{"formula": "Sc₄O", "sg": "#221", "xc": "MACE-MPA-0 (machine-learned potential)", "formation energy from the elements [eV per atom]": -1.17}
{"formula": "Ga₄NP₂Sb", "sg": "#160", "xc": "HSE06", "formation energy from the elements [eV per atom]": -0.14}
{"formula": "ScZrIn", "sg": "P63/mmc", "xc": "MS1", "formation energy from the elements [eV per atom]": -0.38}
{"formula": "Li2CdSnTe2Se2", "sg": "Fmm2", "xc": "PBEsol", "formation energy from the elements [eV per atom]": -0.62}
{"formula": "Sr₃BAsO₃", "sg": "#194", "xc": "PBEsol", "formation energy from the elements [eV per atom]": -2.41}
{"formula": "ZrTiPd", "sg": "#129", "xc": "r2SCAN-L", "formation energy from the elements [eV per atom]": -0.42}
{"formula": "PtPdZn", "sg": "#107", "xc": "HSE06", "formation energy from the elements [eV per atom]": -0.56}
{"formula": "CsAg₂Bi", "sg": "#59", "xc": "HSE06", "formation energy from the elements [eV per atom]": -0.22}
{"formula": "Cd₄MgBeS₂Se₄", "sg": "#8", "xc": "PBEsol", "formation energy from the elements [eV per atom]": -0.72}
{"formula": "CuAu₂In", "sg": "#123", "xc": "HSE06", "remark": "doubtful: it includes the strain energy of another functional's geometry", "formation energy from the elements [eV per atom]": -0.14}
{"formula": "Ti₂MoSn", "sg": "#40", "xc": "r2SCAN+SOC", "formation energy from the elements [eV per atom]": -0.27}
{"formula": "Be₃HgS₃Se", "sg": "#160", "xc": "r2SCAN", "formation energy from the elements [eV per atom]": -0.81}
{"formula": "Zn3Cd2In2S8", "sg": "F222", "xc": "PBEsol+D3", "remark": "doubtful: it includes the strain energy of another functional's geometry", "formation energy from the elements [eV per atom]": -0.72}
{"formula": "ZnCdAt₄", "sg": "#17", "case": "2/2 SL", "xc": "LAK", "remark": "doubtful: it includes the strain energy of another functional's geometry", "formation energy from the elements [eV per atom]": -0.86}
{"formula": "LiSe₈", "sg": "#5", "xc": "HSE06", "formation energy from the elements [eV per atom]": -0.07}
{"formula": "AuIn₂", "sg": "#123", "xc": "SevenNet-l3i5 (machine-learned potential)", "formation energy from the elements [eV per atom]": -0.13, "lab value": "AuIn2 (Fm-3m): formation enthalpy = -18 kcal/mol (298.15 K)"}
{"formula": "ZrScInAl", "sg": "#139", "xc": "PET-MAD-S 1.6 (machine-learned potential)", "formation energy from the elements [eV per atom]": -0.47}
{"formula": "Y₂Sc₆O", "sg": "#225", "xc": "WC", "remark": "doubtful: it includes the strain energy of another functional's geometry", "formation energy from the elements [eV per atom]": -0.61}
{"formula": "BaCa₂La", "sg": "#123", "xc": "PBEsol", "formation energy from the elements [eV per atom]": 0.09}
{"formula": "NbVRe2", "sg": "Fm-3m", "xc": "r2SCAN", "formation energy from the elements [eV per atom]": -0.34}
{"formula": "Al₄P₂AsSb", "sg": "#156", "xc": "PBEsol", "formation energy from the elements [eV per atom]": -0.37}
{"formula": "CsSnTe₂S", "sg": "#1", "xc": "PET-OMat-S (machine-learned potential)", "formation energy from the elements [eV per atom]": -0.57}
{"formula": "LaFClI", "sg": "#160", "xc": "RPA@r2SCAN", "remark": "doubtful: it includes the strain energy of another functional's geometry", "formation energy from the elements [eV per atom]": -2.98}
{"formula": "MgZnSe₂", "sg": "#160", "xc": "PBEsol", "formation energy from the elements [eV per atom]": -0.92}
{"formula": "CsRb₄I₅", "sg": "#71", "xc": "PET-OMAD-S (machine-learned potential)", "formation energy from the elements [eV per atom]": -1.61}
{"formula": "ScInN₂", "sg": "#10", "xc": "HSE06", "remark": "doubtful: it includes the strain energy of another functional's geometry", "formation energy from the elements [eV per atom]": -0.88}
{"formula": "AuCu2Zn", "sg": "I-4m2", "xc": "SG4", "formation energy from the elements [eV per atom]": -0.14}
{"formula": "Mg₂HgZnS₄", "sg": "#160", "xc": "PBEsol", "formation energy from the elements [eV per atom]": -0.94}
{"formula": "BeCdSn2SbAs3", "sg": "Cm", "xc": "PBEsol+D3", "remark": "doubtful: it includes the strain energy of another functional's geometry", "formation energy from the elements [eV per atom]": -0.07}
{"formula": "MoSbF₆", "sg": "#148", "xc": "r2SCAN+rVV10", "formation energy from the elements [eV per atom]": -2.45}
{"formula": "CaYPt2", "sg": "Amm2", "xc": "PBEsol", "formation energy from the elements [eV per atom]": -1.01}
{"formula": "Tl₂SnZn₂Te₄", "sg": "#12", "xc": "r2SCAN", "formation energy from the elements [eV per atom]": -0.38}